First-principles data

Formula  Symmetry  Method  Mean density of states in a window of roughly ±0.2 eV centred on EF [states/eV per atom]  Degree of spin polarisation around EF [%]  Largest on-site spin moment [μB]
Ni₂CoRu₃  Pmmm  LDA (VWN)  1.409  -6.37  0.783